transition-state theory on rev-vdW-DF2//r2SCAN+rVV10 (no better than guessing on published processes) predicts that the initial uptake of MoCl5 after the inhibitor bis(dimethylamino)dimethylsilane (100 Pa; a full layer wherever it stays) on bare TiN(100) versus amorphous SiO2 with 4.1 OH per nm² (precursor at 10 Pa) (remark: this method missed its lab check on sticking probabilities; first steps on ideal surfaces, not a film's selectivity; one patch of a glass that a learned potential made; the slab has a lower form; this approach missed its lab check on selectivity) has a log10 of the uptake rate on TiN(100) over that on SiO<sub>2</sub> at 250 °C of 9.2.